Simulation summary

- reaction of Al(N(CH3)2)2* with RuCl2(CO)3* to form Al(N(CH3)2)2Cl* and RuCl(CO)3* on Al-terminated RuAl(100): rev-vdW-DF2 (remark: close to its periodic image, so may depend on the cell's size; a lower path, on which other bonds change too, may exist) Ru-Cl separation at the saddle point for the dissociating bond 2.63 angstrom, Al–Cl distance in the transition state, forming bond 3.50 angstrom, imaginary frequency of the transition state (magnitude, rigid slab) 54 cm-1, net atomic Bader charges summed over the adsorbate in the transition state -1.77 e, zero-point vibrational energy correction to the forward reaction barrier -0.01 eV